When Sc3GaO (P63/mmc) is calculated with r2SCAN meta-GGA, the electron population outside the atomic regions per formula unit is 0.06.

When F4LaLi (I4_1/a, #88) is calculated with r2SCAN shifted to the HSE06 gap, the refractive index at 589 nm (E ⊥ c) is 1.49 and the refractive index n in the crystallographic c direction at λ = 589 nm is 1.51.